{"formula": "Fe3As", "sg": "P63/mmc", "case": "(10-10) surface, 8.7 Å film", "xc": "PBEsol+SOC", "workfunction [eV]": 4.60}
{"formula": "monoclinic VMoTe4", "sg": "Cm", "case": "2D slab, 1L", "xc": "HISS+SOC", "remark": "doubtful", "density of electronic states g(E) within roughly 0.2 eV on either side of the Fermi level [states/eV per atom]": 0.200}
{"formula": "CaCu2As2", "sg": "P-3m1", "case": "(11-20) surface, 8.0 Å film", "xc": "r2SCAN+SOC", "remark": "doubtful: it includes the strain energy of another functional's geometry", "surface energy γ [J m⁻²]": 0.77}
{"formula": "orthorhombic CaZrO3", "sg": "Pnma", "case": "Rh substituting for Ca, 1 in 8", "xc": "DFT (PBEsol)", "cell parameter a [angstrom]": 5.708, "length of lattice vector b [angstrom]": 7.984, "unit-cell edge length c [angstrom]": 5.540, "average distance from the dopant site to its 8 nearest neighbors [angstrom]": 2.620, "change in average atomic volume [%]": -0.728}
{"formula": "trigonal ZrSc2Ba3O9", "sg": "P-3m1", "xc": "DFT (PBEsol)", "incompressibility [GPa]": 136}
{"formula": "Sb2S3", "case": "neutral point defect v_Sb (site 2 of 2) in a sheet, 30-atom supercell, S-rich conditions", "xc": "hybrid DFT (HSE06)", "remark": "doubtful: it includes the strain energy of another functional's geometry", "energy of formation [eV]": 1.57}
{"formula": "orthorhombic Pd7Fe2 (010) surface", "sg": "Fmmm", "case": "thickness t = 11.3 Å", "xc": "hybrid DFT (HSE06)", "density of electronic states g(E) within roughly 0.2 eV on either side of the Fermi level [states/eV per atom]": 0.336, "spin polarisation of the electronic states near the Fermi level [%]": -36.07, "max. atomic spin moment ms [μ_B]": 3.828}
{"formula": "hexagonal ZnFrAs (11-20) surface", "sg": "P-6m2", "case": "thickness t = 10.6 Å", "xc": "hybrid DFT (HSE06)", "surface energy γ [J m⁻²]": 0.25}